Simulation summary

* cubic BaO₃Os, neutral vacancy on the barium sublattice, 35-atom cell: LDA (remark: doubtful) net spin moment of the cell 0.000 μB
* Ga6PAs2Sb3 [P1], Te substituting for Sb (site 3 of 3), 1 in 6: MS1 (remark: doubtful: it includes the strain energy of another functional's geometry) substitution energy 0.08 eV
* AsAt₃P₂Sr₆ [C2/m, No. 12]: HSE06 volume 36.5 Å³/atom
* AuBaS₃Sc [Cmcm, No. 63], (110) slab, 11.3 Å film: HSE06 calculated smallest direct gap 2.491 eV